Simulation summary

At the DFT (PBEsol) level, the (110) face of Ti2VFe (P4/mmm, no. 123) (thickness t = 8.3 Å) shows an electron work function of 4.28 eV. At the MACE-MPA-0 (machine-learned potential) level, GaPbIO6 (P312, no. 149) shows a mean atomic volume of 14.6 Å³ per atom. At the DFT (PBEsol) level, Rh2In5 (C2/m, no. 12) shows a N(E) within ~0.4 eV of EF of 0.338 states/eV per atom. At the DFT (r2SCAN) level, a substitutional Te impurity at the P site (Te_P) (4-fold site) in MgP4 (P-1, no. 2) (1 in every 24 substituted) shows a substitution energy of 1.33 eV.